First-principles data

Ti$_2$CN (P4/mmm, No. 123) by DFT (r2SCAN) -> electron occupation of the 3d subshell per titanium atom 2.6, occupied Ti 3d band centre relative to E$_F$ -3.93 eV, electron occupation of the 2p subshell per carbon atom 3.4, occupied C 2p band centre relative to E$_F$ -3.77 eV, electron occupation of the 2p subshell per nitrogen atom 4.2, occupied N 2p band centre relative to E$_F$ -5.17 eV
HoRh (Pm-3m) by DFT (r2SCAN) -> electron occupation of the 5d subshell per holmium atom 2.0, occupied Ho 5d band centre relative to E$_F$ -2.70 eV, electron occupation of the 4d subshell per rhodium atom 8.4, occupied Rh 4d band centre relative to E$_F$ -2.59 eV
CsRbAs$_2$P (Fmmm, No. 69) by r²SCAN+rVV10 -> electron occupation of the 5p subshell per cesium atom 6.0, occupied Cs 5p band centre relative to the VBM -9.66 eV, electron occupation of the 4p subshell per rubidium atom 6.0, occupied Rb 4p band centre relative to the VBM -11.84 eV, electron occupation of the 4s subshell per arsenic atom 1.7, occupied As 4s band centre relative to the VBM -10.84 eV
Dy$_{11}$Ni$_4$In$_9$ (Cmmm, No. 65) by DFT (r2SCAN) -> electron occupation of the 5d subshell per dysprosium atom 2.2, occupied Dy 5d band centre relative to E$_F$ -2.10 eV, electron occupation of the 3d subshell per nickel atom 8.9, occupied Ni 3d band centre relative to E$_F$ -1.96 eV, electron occupation of the 5s subshell per indium atom 1.1, occupied In 5s band centre relative to E$_F$ -5.94 eV
Ca$_5$Al$_2$Sn$_5$ (C2/m, No. 12) by DFT (r2SCAN) -> electron occupation of the 3p subshell per aluminum atom 2.3, occupied Al 3p band centre relative to E$_F$ -3.55 eV, electron occupation of the 5s subshell per tin atom 1.6, occupied Sn 5s band centre relative to E$_F$ -7.26 eV, electron occupation of the 5p subshell per tin atom 3.5, occupied Sn 5p band centre relative to E$_F$ -2.21 eV
Y3NiPd2 (P21/m) by DFT (r2SCAN) -> electron occupation of the 4d subshell per yttrium atom 2.0, occupied Y 4d band centre relative to E$_F$ -2.11 eV, electron occupation of the 3d subshell per nickel atom 8.9, occupied Ni 3d band centre relative to E$_F$ -1.57 eV, electron occupation of the 4d subshell per palladium atom 9.3, occupied Pd 4d band centre relative to E$_F$ -3.54 eV
MgSnSi$_4$O$_{10}$ (P4/ncc, No. 130) by DFT (r2SCAN) -> electron occupation of the 5s subshell per tin atom 1.8, occupied Sn 5s band centre relative to the VBM -3.66 eV, electron occupation of the 5p subshell per tin atom 1.0, occupied Sn 5p band centre relative to the VBM -3.31 eV, electron occupation of the 3p subshell per silicon atom 0.9, occupied Si 3p band centre relative to the VBM -6.00 eV
Cs$_2$RbCu$_2$F$_7$ (I4/mmm, No. 139) by r²SCAN+U -> electron occupation of the 5p subshell per cesium atom 5.9, occupied Cs 5p band centre relative to the VBM -6.51 eV, electron occupation of the 4p subshell per rubidium atom 6.0, occupied Rb 4p band centre relative to the VBM -8.15 eV, electron occupation of the 3d subshell per copper atom 9.1, occupied Cu 3d band centre relative to the VBM -3.50 eV